Calculated properties

r2SCAN+U gives the (001) α-MnMoO4-type chromium orthovanadate surface (C2/m) a surface energy of 0.89 J/m².
PBEsol+DMFT at 600 K gives ZnFe3N4 (P-43m) (double counting: following, bands: pbesol, kelvin: 600) a magnetic ions' share of the states at the poorer edge of the gap by DMFT, taken as 0 if there is no gap or a wide band sets it of 0.00 %.
r2SCAN+DMFT at 600 K with U = 2.7 eV and J = 0.48 eV, paramagnetic predicts that La2Nb2O7 (Fd-3m) (u: 2.7, j: 0.48, double counting: following, bands: r2scan, kelvin: 600) has a paramagnet's gap by DMFT of 0.0 eV, a paramagnet's largest lasting local moment along one axis by DMFT of 0.86 μB and a largest instantaneous local moment along one axis by DMFT of 1.47 μB.
HSE06 hybrid DFT gives Li2CoO2 (P-3m1) a theoretical least direct gap of 4.51 eV, a density of 4.10 g/cm³ and an energy above competing phases of 18 meV/atom.